Calculated properties

- CsCO3 [R-3c]: mTASK spectral reflectance at 589 nm 46.84 %, index of refraction at 589 nm 0.208, extinction coefficient k at 589 nm 0.323, index of refraction at 193 nm 1.237, extinction coefficient k at 193 nm 0.040